Calculated properties

Within r²SCAN, Sn16PoS31 (R3m) is found to have a calculated energy gap of 1.03 eV.
Within DD-RSH-CAM with spin-orbit coupling, Sr4Bi2O (I4mm) is found to have a calculated energy gap of 1.02 eV.